First-principles data

1. CsRb4Ca2As3 [I4/mmm]: RPBE (remark: doubtful: it includes the strain energy of another functional's geometry) energy relative to the composition-weighted average of Rb5Ca2As3 and Cs5Ca2As3 in their I4/mmm forms 3.483 meV per atom